Relaxed structures from a DFT study of Si3H8 adsorbed on Si-terminated Mo3Si(110) precovered with 7.4 Br per nm²

They can include metastable forms and reference structures, such as a clean host or a free molecule. Learned potentials proposed many of the starting structures, and made any amorphous part.

A slab (Br10H8Mo48Si27), relaxed in rev-vdW-DF2 with the first 32 atoms held:
93
Lattice="11.9807 0 0 -3.9936 11.2955 0 0 0 27.5" pbc="T T F"
Si 5.99 0 6
Si 9.984 1.412 6
Si 1.997 2.824 6
Si 5.99 4.236 6
Si -1.997 5.648 6
Si 1.997 7.06 6
Si 5.99 8.472 6
Si -1.997 9.884 6
Mo 0.499 0.706 6.865
Mo 3.494 0.706 6.865
Mo -0.499 3.53 6.865
Mo 8.486 3.53 6.865
Mo 4.493 6.354 6.865
Mo 7.488 6.354 6.865
Mo 0.499 9.178 6.865
Mo 3.494 9.178 6.865
Mo 7.987 0.706 7.729
Mo 5.99 2.118 7.729
Mo 3.994 3.53 7.729
Mo 1.997 4.942 7.729
Mo 0 6.354 7.729
Mo -1.997 7.766 7.729
Mo 7.987 9.178 7.729
Mo 5.99 10.589 7.729
Mo 1.498 2.118 8.594
Mo 10.483 2.118 8.594
Mo 6.489 4.942 8.594
Mo 9.485 4.942 8.594
Mo 2.496 7.766 8.594
Mo 5.491 7.766 8.594
Mo -1.498 10.589 8.594
Mo 1.498 10.589 8.594
Si 3.979 1.425 9.421
Si 7.98 2.815 9.44
Si 0.002 4.227 9.441
Si 3.983 5.651 9.43
Si 7.995 7.062 9.429
Si 0.015 8.464 9.436
Si 4.009 9.892 9.437
Si 7.984 11.289 9.421
Mo 9.445 0.651 10.333
Mo 6.538 0.767 10.323
Mo 5.42 3.459 10.312
Mo -1.418 6.427 10.333
Mo -2.543 9.085 10.324
Mo 6.547 9.242 10.318
Mo 2.542 3.654 10.37
Mo 1.438 6.237 10.37
Mo 1.995 0.692 11.065
Mo 7.99 4.939 11.071
Mo 5.988 6.348 11.143
Mo 3.989 7.763 11.11
Mo 2.009 9.212 11.103
Mo 0.016 10.601 11.137
Mo -0.012 2.108 11.153
Mo 9.98 3.514 11.157
Mo 4.413 1.937 12.028
Mo 7.588 10.749 12.047
Mo 7.591 2.202 12.062
Mo 8.352 7.609 12.09
Mo -0.4 7.972 12.081
Mo 4.396 10.483 12.068
Mo 0.331 4.684 12.245
Mo 3.673 5.203 12.237
Si 1.995 2.773 12.665
Si 6.002 4.209 12.664
Si 9.966 5.639 12.668
Si 2.009 7.106 12.668
Si 6.044 8.498 12.706
Si -2.001 9.86 12.689
Si 6.051 0.051 12.855
Si 9.936 1.343 12.865
Br 3.231 2.021 14.511
Br 0.751 7.831 14.533
Br 7.052 3.365 14.576
Br 8.982 6.636 14.594
Br 4.853 9.323 14.578
Br -3.298 10.556 14.586
Br 0.291 4.48 14.753
Br 3.806 5.451 14.758
Br 10.115 1.651 15.131
Br 1.846 11.123 15.146
H 6.528 7.057 16.284
H 9.132 4.478 17.004
H 5.409 3.712 17.326
Si 5.957 6.837 17.648
H 4.53 7.28 17.643
Si 8.464 3.989 18.248
H 8.643 2.508 18.332
Si 6.191 4.584 18.258
H 6.72 7.692 18.61
H 9.138 4.624 19.421
H 5.646 4.387 19.638

A slab (Br10H8Mo48Si27), relaxed in rev-vdW-DF2 with the first 32 atoms held:
93
Lattice="11.9807 0 0 -3.9936 11.2955 0 0 0 27.5" pbc="T T F"
Si 5.99 0 6
Si 9.984 1.412 6
Si 1.997 2.824 6
Si 5.99 4.236 6
Si -1.997 5.648 6
Si 1.997 7.06 6
Si 5.99 8.472 6
Si -1.997 9.884 6
Mo 0.499 0.706 6.865
Mo 3.494 0.706 6.865
Mo -0.499 3.53 6.865
Mo 8.486 3.53 6.865
Mo 4.493 6.354 6.865
Mo 7.488 6.354 6.865
Mo 0.499 9.178 6.865
Mo 3.494 9.178 6.865
Mo 7.987 0.706 7.729
Mo 5.99 2.118 7.729
Mo 3.994 3.53 7.729
Mo 1.997 4.942 7.729
Mo 0 6.354 7.729
Mo -1.997 7.766 7.729
Mo 7.987 9.178 7.729
Mo 5.99 10.589 7.729
Mo 1.498 2.118 8.594
Mo 10.483 2.118 8.594
Mo 6.489 4.942 8.594
Mo 9.485 4.942 8.594
Mo 2.496 7.766 8.594
Mo 5.491 7.766 8.594
Mo -1.498 10.589 8.594
Mo 1.498 10.589 8.594
Si 4.005 1.43 9.439
Si 7.98 2.839 9.436
Si 0.015 4.244 9.409
Si 4.011 5.649 9.426
Si -0.007 8.458 9.436
Si 3.994 9.885 9.412
Si 7.976 11.277 9.417
Si 7.985 7.078 9.451
Mo 9.394 0.639 10.303
Mo 6.539 0.804 10.305
Mo 2.605 3.616 10.338
Mo 1.449 6.27 10.331
Mo -1.475 6.416 10.34
Mo 6.525 9.238 10.344
Mo 5.449 3.462 10.391
Mo -2.555 9.106 10.362
Mo 0.005 2.118 11.03
Mo 2.003 0.694 11.118
Mo 9.974 3.539 11.116
Mo 8.001 4.961 11.145
Mo 4.002 7.781 11.124
Mo 2.013 9.196 11.093
Mo -0.011 10.588 11.124
Mo 5.997 6.361 11.162
Mo 0.355 4.762 12.002
Mo -0.441 7.9 12.041
Mo 7.615 10.736 12.027
Mo 4.373 10.519 12.141
Mo 4.375 1.943 12.214
Mo 7.601 2.197 12.214
Mo 3.647 5.185 12.153
Mo 8.369 7.605 12.214
Si 5.962 0.002 12.637
Si 10.043 1.436 12.638
Si 1.997 2.78 12.631
Si 1.989 7.103 12.663
Si 6.083 4.276 12.837
Si 9.997 5.596 12.835
Si 5.948 8.473 12.804
Si -1.979 9.898 12.823
H 7.128 2.281 13.935
H 4.647 10.675 13.961
Si 7.77 0.731 14.357
Br 11.268 0.384 14.498
Br 0.812 3.555 14.455
Br 0.638 7.604 14.55
Br 3.484 5.478 14.635
Br 4.237 2.038 14.733
Br 8.376 7.695 14.688
H 0.891 10.432 14.791
Br 5.238 8.386 15
Br 6.588 4.595 15.051
Br 9.994 4.933 15.055
Br -1.696 10.401 15.053
Si 2.042 10.919 15.594
H 2.856 9.718 15.966
H 10.001 2.263 16.317
Si 8.814 1.372 16.411
H 5.641 0.339 16.839
H 9.145 0.108 17.134
H 7.711 2.079 17.128

A slab (Br10H8Mo48Si27), relaxed in rev-vdW-DF2 with the first 32 atoms held:
93
Lattice="11.9807 0 0 -3.9936 11.2955 0 0 0 27.5" pbc="T T F"
Si 5.99 0 6
Si 9.984 1.412 6
Si 1.997 2.824 6
Si 5.99 4.236 6
Si -1.997 5.648 6
Si 1.997 7.06 6
Si 5.99 8.472 6
Si -1.997 9.884 6
Mo 0.499 0.706 6.865
Mo 3.494 0.706 6.865
Mo -0.499 3.53 6.865
Mo 8.486 3.53 6.865
Mo 4.493 6.354 6.865
Mo 7.488 6.354 6.865
Mo 0.499 9.178 6.865
Mo 3.494 9.178 6.865
Mo 7.987 0.706 7.729
Mo 5.99 2.118 7.729
Mo 3.994 3.53 7.729
Mo 1.997 4.942 7.729
Mo 0 6.354 7.729
Mo -1.997 7.766 7.729
Mo 7.987 9.178 7.729
Mo 5.99 10.589 7.729
Mo 1.498 2.118 8.594
Mo 10.483 2.118 8.594
Mo 6.489 4.942 8.594
Mo 9.485 4.942 8.594
Mo 2.496 7.766 8.594
Mo 5.491 7.766 8.594
Mo -1.498 10.589 8.594
Mo 1.498 10.589 8.594
Si 3.997 1.419 9.421
Si 7.971 2.815 9.437
Si -0.015 4.243 9.436
Si 3.985 5.646 9.429
Si 7.997 7.057 9.429
Si -0.002 8.481 9.441
Si 4.001 9.893 9.441
Si -3.98 11.282 9.421
Mo 9.435 0.644 10.325
Mo 6.53 0.761 10.335
Mo 5.433 3.465 10.318
Mo 2.543 3.623 10.323
Mo 1.419 6.281 10.334
Mo 6.56 9.248 10.313
Mo -1.437 6.47 10.369
Mo -2.541 9.055 10.368
Mo 1.999 0.721 11.065
Mo -0.016 2.105 11.137
Mo 9.971 3.495 11.102
Mo 7.99 4.943 11.109
Mo 5.992 6.359 11.142
Mo 3.991 7.769 11.072
Mo 2.001 9.195 11.158
Mo 0.012 10.6 11.153
Mo 4.394 1.958 12.049
Mo 7.568 10.77 12.029
Mo 7.584 2.224 12.071
Mo 0.399 4.734 12.079
Mo 3.627 5.098 12.09
Mo 4.393 10.507 12.066
Mo 8.31 7.505 12.226
Mo -0.332 8.023 12.243
Si 2.001 2.847 12.688
Si 5.936 4.21 12.706
Si 9.973 5.599 12.666
Si 2.014 7.069 12.668
Si 5.977 8.498 12.667
Si -1.994 9.935 12.665
Si 6.039 0.069 12.868
Si 9.923 1.362 12.857
Br -0.739 4.877 14.527
Br -3.23 10.685 14.512
Br 3.296 2.153 14.586
Br 7.12 3.401 14.586
Br 2.994 6.073 14.595
Br 4.949 9.324 14.596
Br 8.176 7.257 14.741
Br -0.303 8.223 14.752
Br 10.139 1.598 15.145
Br 1.862 11.048 15.132
H 5.633 5.786 16.329
H 8.976 4.82 16.94
H 7.794 8.548 17.62
Si 5.509 6.332 17.715
H 4.39 7.325 17.731
H -1.395 6.427 17.78
Si 9.29 5.744 18.072
Si 7.543 7.289 18.388
H 5.153 5.202 18.628
H 9.449 4.92 19.309
H 7.46 7.648 19.839

A slab (Br10H8Mo48Si27), relaxed in rev-vdW-DF2 with the first 32 atoms held:
93
Lattice="11.9807 0 0 -3.9936 11.2955 0 0 0 27.5" pbc="T T F"
Si 5.99 0 6
Si 9.984 1.412 6
Si 1.997 2.824 6
Si 5.99 4.236 6
Si -1.997 5.648 6
Si 1.997 7.06 6
Si 5.99 8.472 6
Si -1.997 9.884 6
Mo 0.499 0.706 6.865
Mo 3.494 0.706 6.865
Mo -0.499 3.53 6.865
Mo 8.486 3.53 6.865
Mo 4.493 6.354 6.865
Mo 7.488 6.354 6.865
Mo 0.499 9.178 6.865
Mo 3.494 9.178 6.865
Mo 7.987 0.706 7.729
Mo 5.99 2.118 7.729
Mo 3.994 3.53 7.729
Mo 1.997 4.942 7.729
Mo 0 6.354 7.729
Mo -1.997 7.766 7.729
Mo 7.987 9.178 7.729
Mo 5.99 10.589 7.729
Mo 1.498 2.118 8.594
Mo 10.483 2.118 8.594
Mo 6.489 4.942 8.594
Mo 9.485 4.942 8.594
Mo 2.496 7.766 8.594
Mo 5.491 7.766 8.594
Mo -1.498 10.589 8.594
Mo 1.498 10.589 8.594
Si 11.962 0.014 9.403
Si 4.008 1.424 9.447
Si 7.99 2.833 9.428
Si 0.006 4.243 9.416
Si 7.994 7.06 9.447
Si 0.004 8.441 9.435
Si 4.001 9.887 9.441
Si 3.995 5.664 9.453
Mo 6.55 0.799 10.333
Mo 2.558 3.613 10.295
Mo 1.483 6.258 10.34
Mo -1.449 6.402 10.324
Mo -2.536 9.102 10.318
Mo 6.538 9.261 10.29
Mo 9.411 0.634 10.385
Mo 5.424 3.493 10.359
Mo 1.999 0.66 11.099
Mo -0.002 2.14 11.079
Mo 9.992 3.556 11.134
Mo 6.007 6.322 11.11
Mo 2.013 9.186 11.102
Mo -0.018 10.568 11.091
Mo 7.995 4.942 11.17
Mo 4.031 7.757 11.228
Mo 7.645 10.756 12.005
Mo 4.394 2.02 12.091
Mo 7.607 2.352 12.083
Mo 8.443 7.64 12.072
Mo -0.478 7.926 12.054
Mo 0.442 4.767 12.179
Mo 4.353 10.382 12.185
Mo 3.551 4.962 12.341
Si 2.012 2.723 12.596
Si 1.982 11.257 12.649
Si 10.002 1.473 12.726
Si 1.821 7.103 12.692
Si 6.12 8.578 12.663
Si -2.025 9.853 12.834
Si 5.975 4.253 12.897
Si -1.96 5.707 12.853
H 3.587 4.372 14.02
H 0.256 4.819 13.983
Br 3.891 7.033 14.044
Si 1.868 4.514 14.389
Br 11.35 0.482 14.469
Br 8.392 2.308 14.549
Br 5.023 0.941 14.56
Br 7.285 7.918 14.599
Br 0.577 7.996 14.563
Br 4.203 10.22 14.736
Br 9.836 5.48 15.148
Br -1.852 10.1 15.135
Br 6.098 4.571 15.208
H 1.905 5.677 15.339
H 2.145 1.442 15.567
Si 1.952 2.835 16.048
H 10.799 2.651 16.736
H 3.171 3.262 16.813
Si 0.065 3.074 17.431
H -0.046 4.502 17.85
H 0.274 2.219 18.639

A slab (Br10Mo48Si24), relaxed in rev-vdW-DF2 with the first 32 atoms held:
82
Lattice="11.9807 0 0 -3.9936 11.2955 0 0 0 27.5" pbc="T T F"
Si 5.99 0 6
Si 9.984 1.412 6
Si 1.997 2.824 6
Si 5.99 4.236 6
Si -1.997 5.648 6
Si 1.997 7.06 6
Si 5.99 8.472 6
Si -1.997 9.884 6
Mo 0.499 0.706 6.865
Mo 3.494 0.706 6.865
Mo -0.499 3.53 6.865
Mo 8.486 3.53 6.865
Mo 4.493 6.354 6.865
Mo 7.488 6.354 6.865
Mo 0.499 9.178 6.865
Mo 3.494 9.178 6.865
Mo 7.987 0.706 7.729
Mo 5.99 2.118 7.729
Mo 3.994 3.53 7.729
Mo 1.997 4.942 7.729
Mo 0 6.354 7.729
Mo -1.997 7.766 7.729
Mo 7.987 9.178 7.729
Mo 5.99 10.589 7.729
Mo 1.498 2.118 8.594
Mo 10.483 2.118 8.594
Mo 6.489 4.942 8.594
Mo 9.485 4.942 8.594
Mo 2.496 7.766 8.594
Mo 5.491 7.766 8.594
Mo -1.498 10.589 8.594
Mo 1.498 10.589 8.594
Si 3.979 1.426 9.421
Si 7.98 2.815 9.441
Si 0.003 4.226 9.441
Si 3.983 5.651 9.429
Si 7.995 7.061 9.429
Si 0.016 8.464 9.437
Si 4.01 9.892 9.437
Si 7.984 11.289 9.421
Mo 9.445 0.65 10.334
Mo 6.539 0.767 10.324
Mo 5.421 3.46 10.313
Mo -1.419 6.425 10.332
Mo -2.543 9.085 10.323
Mo 6.548 9.243 10.317
Mo 2.542 3.655 10.37
Mo 1.438 6.237 10.371
Mo 1.995 0.691 11.064
Mo 7.99 4.939 11.072
Mo 5.988 6.347 11.142
Mo 3.99 7.763 11.11
Mo 2.009 9.211 11.103
Mo 0.017 10.601 11.137
Mo -0.013 2.108 11.152
Mo 9.98 3.515 11.158
Mo 4.412 1.937 12.028
Mo 7.587 10.75 12.046
Mo 7.59 2.2 12.064
Mo 8.352 7.61 12.09
Mo -0.403 7.968 12.079
Mo 4.398 10.484 12.069
Mo 0.329 4.687 12.244
Mo 3.676 5.207 12.237
Si 1.993 2.772 12.662
Si 6.004 4.209 12.667
Si 9.963 5.645 12.671
Si 2.008 7.107 12.668
Si 6.044 8.498 12.703
Si -2.001 9.859 12.687
Si 6.051 0.049 12.854
Si 9.936 1.343 12.867
Br 3.229 2.024 14.508
Br 0.745 7.83 14.531
Br 7.043 3.371 14.585
Br 8.963 6.641 14.603
Br 4.87 9.303 14.589
Br -3.294 10.561 14.582
Br 0.304 4.48 14.752
Br 3.823 5.459 14.756
Br 10.123 1.657 15.131
Br 1.843 11.113 15.141
